Q: What does DD-PBE0 on HSE06 geometries give for a Be_Al-Ge_Al pair in wurtzite aluminium nitride [#186] (charge -1, spin 1/2, about Cs symmetry, nucleus: Al with 4 N at 1.86 to 1.90 Å, 3.16 Å from the atom with the most spin, mean of 2 alike) (remark: this charge is never the stable one; rough, as it's sensitive to the k-mesh; the isotropic part lacks core polarization)?
A: The isotropic ²⁷Al hyperfine coupling a is 13.7 MHz and the axial ²⁷Al hyperfine coupling b (A∥ = a + 2b) is 1.46 MHz.